| Formula | Symmetry | Case | Functional | Result |
|---|---|---|---|---|
| Cs2MgCl4 | Pnma | - | HSE06 hybrid DFT | calculated minimum direct band gap 6.51 eV |
| SnLa2Sb2Te3 | P4/nmm, No. 129 | - | r2SCAN+rVV10 | cell volume per atom 31.1 Å^3/atom |
| AuNa3Ge5 | P-62m, No. 189 | - | r2SCAN+rVV10 | B0 53 GPa |
| spinel MgSc2Se4 | Fd-3m | - | r2SCAN+rVV10 | modulus of rigidity (G) 23 GPa; elastic modulus (E) 61 GPa |
| LiTiSiO4 | C2221 | no spin | HSE06 hybrid DFT | formation energy from the elements -2.79 eV per atom |
| TaCuO3 | P21/c, No. 14 | (11-1) surface | r2SCAN+U+rVV10 | surface energy per unit area 1.01 J m⁻² |
| AgBa10Na9Te10F10 | P-4, No. 81 | - | r2SCAN+rVV10 | modulus of rigidity (G) 20 GPa; elastic modulus (E) 50 GPa |
| Ni12Cu2Al13Ge2 | P4/m | - | r2SCAN meta-GGA | formation energy from the elements -0.53 eV per atom |